Simulation summary

Compound & Space group & Case & Method & Remark & Longitudinal speed of sound in a polycrystal [km/s] & Transverse speed of sound in a polycrystal [km/s] & Elastic Debye temperature [K] \\
\hline
TiFe$_2$In & P4/mmm & - & DFT (r2SCAN) & doubtful & 4.975 & 2.831 & 377.0 \\
Ru$_3$GaC & Pm$\bar{3}$m & keeping the Co$_3$GaC lattice & MACE-MPA-0 (machine-learned potential) & - & 9.306 & 4.528 & 693.5 \\
Mn$_3$Si & Pm$\bar{3}$m & keeping the Mn$_3$Ge lattice & PET-OMat-S (machine-learned potential) & - & 7.062 & 3.706 & 535.8 \\
ZrAuCuIn & F$\bar{4}$3m & - & PET-OMat-S (machine-learned potential) & - & 3.878 & 1.722 & 219.3 \\